r²SCAN+rVV10 run on coincidence interface of tetragonal MoSi2(110) with two sheets of graphene, lattice-matched at 4:13 surface cells with a 13.9° twist, mismatch strain of 2.1% and 1.8% taken up by graphene (remark: an idealized interface; its dispersion energy is unsure) finished: r_min(Mo–C) across the interface = 3.40 Å, r_min(Si–C) across the interface = 3.37 Å